Calculated properties

According to HSE, Mo on In's site next to a vacancy of In in bixbyite In2O3 [Ia-3] (charge +1, spin 1/2, on the In site with 6 O at a mean 2.18 Å and the In site with 6 O at a mean 2.19 Å, about C1 symmetry, nucleus: In with 6 O at 2.15 to 2.20 Å, 4.51 Å from the atom with the most spin) (remark: this charge is never the stable one; the isotropic part lacks core polarization) has an isotropic ¹¹⁵In hyperfine coupling a of -21.0 MHz and an axial ¹¹⁵In hyperfine coupling b (A∥ = a + 2b) of 1.09 MHz.